First-principles data

HSE06 gives electrons in CsSmS2 (space group P63/mmc) a Seebeck coefficient at 900 K (doping 1e+18 per cm³) of -659 μV/K, a Seebeck coefficient at 900 K (doping 1e+19 per cm³) of -461 μV/K, a Seebeck coefficient at 900 K (doping 1e+20 per cm³) of -266 μV/K and a Seebeck coefficient at 900 K (doping 1e+21 per cm³) of -99 μV/K.